Computed values

The (Y$_{La}$–V$_{O}$) defect complex in hexagonal lanthanum oxide (space group P$\bar{3}$m1, no. 164) (charge +1, spin 1/2, on the O site with 6 La at a mean 2.73 Å, about Cs symmetry, nucleus: La with 6 O at 2.30 to 2.72 Å, with the most spin, mean of 2 alike) was studied in PBEsol on HSE06 geometries (remark: the isotropic part lacks core polarization), where its isotropic hyperfine constant a$_{iso}$ of ¹³⁹La equals 142 MHz and its anisotropic HF constant b of ¹³⁹La (defined by A∥ = a + 2b) equals 21.5 MHz.
Within RPBE-D3//r2SCAN+rVV10, SiH$_3$(NiPr$_2$) adsorbed on germanium (100)-(2×1) with one OH and one H on every dimer, the OH groups lined up on the same side of the row (coverage 0.78 per nm², reacted: split into SiC6H17NO (with OH from the surface, unbound) and H (on Ge), 1 Si-H bond opened) (remark: not checked against measurements; other products may be lower) is found to have a reactive adsorption energy from the gas (negative if exothermic) of -1.35 eV.